First-principles data

## hydroxylated α-cristobalite SiO$_{2}$(101) (single silanols, 4.9 OH/nm²), band of the Si-O stretch of OH bonded to Si (mixed with the motion of the slab's own bonds; one mode per cell) at the reacting site before the step O-HfBr3* + H2S → O-HfBr2(SH)* + HBr (earlier: HfBr4 binds at O-H and loses Br as HBr), cell area 1.6 nm²
HSE06-D3(BJ) results
remark: such values missed their lab check in r2SCAN+rVV10
harmonic wavenumber: 976 1/cm

## β-Si3N4(0001) with 6.0 NH2 and 6.0 NH per nm², band of the bend of NH bonded to two Si (the lower in wavenumber of 2 such; 3 modes per cell) at the reacting site before the step N-H* + HfI4 → N-HfI3* + HI, 1.5 nm² cell
rev-vdW-DF2 results
remark: such values missed their lab check in r2SCAN+rVV10
mean harmonic wavenumber weighted by IR intensity: 785 1/cm

## hydroxylated monoclinic HfO$_{2}$(-111) slab carrying 2.3 bridging and 2.3 terminal OH groups per square nanometer, band of the bend of OH bonded to two Hf (the 4th highest in wavenumber of 5 such; one mode per cell) at the reacting site before the step O-H* + RuCp2 → O-Ru(C5H5)* + CpH, cell area 1.3 nm²
r2SCAN+rVV10 results
remark: such values missed their lab check in r2SCAN+rVV10
harmonic wavenumber: 721 1/cm
vibrational wavenumber in the harmonic approximation with hydrogen exchanged for deuterium: 533 1/cm